[DFT (PBEsol)] MgRuO4 (space group P2/c), (001) surface, 10.1 Å film: surface energy σ = 1.18 J/m²
[r2SCAN-L] (100)-oriented tetragonal CuNiYSi2 surface (space group I-4m2, No. 119), 11.8 Å thick layer (remark: doubtful: it includes the strain energy of another functional's geometry): surface energy σ = 1.74 J/m²
[SevenNet-0 (machine-learned potential)] FePt3Ga (space group C2/c), (001) surface, 4.4 Å film: surface energy σ = 1.31 J/m²
[DFT (r2SCAN)] (0001)-oriented trigonal SnPd6Ca2 surface (space group P-3m1, No. 164), 6.0 Å thick layer: surface energy σ = 0.97 J/m²
[DFT (r2SCAN)] (001)-oriented monoclinic ReTl2Cl2Br4 surface (space group C2/m, No. 12), 11.8 Å thick layer (remark: not the ground state): surface energy σ = 0.07 J/m²
[hybrid DFT (HSE06)] SnGe4Se4Te (space group R3m), (11-20) surface, 4.0 Å film: surface energy σ = 0.15 J/m²
[vdW-DF2] (11-20)-oriented trigonal Al2CuNiCo surface (space group P3m1, No. 156), 5.9 Å thick layer: surface energy σ = 1.35 J/m²
[AM05] (11-20)-oriented rhombohedral ZnNiCaSr surface (space group R3m, No. 160), 8.3 Å thick layer: surface energy σ = 0.99 J/m²
[hybrid DFT (HSE06)] (100)-oriented tetragonal WU2 surface (space group I4/mmm, No. 139), 5.1 Å thick layer (remark: doubtful: it includes the strain energy of another functional's geometry): surface energy σ = 2.37 J/m²
[DFT (PBEsol)] LaPd4Ge2 (space group P42/mnm), (001) surface, 3.9 Å film: surface energy σ = 1.49 J/m²
[DFT (PBEsol)] (100)-oriented tetragonal TaSr2O4 surface (space group I4/mmm, No. 139), 4.0 Å thick layer: surface energy σ = 0.84 J/m²
[MS0] (100)-oriented orthorhombic silver thioarsenate surface (space group Pmn2_1, No. 31), 11.6 Å thick layer (remark: doubtful: it includes the strain energy of another functional's geometry): surface energy σ = 0.23 J/m²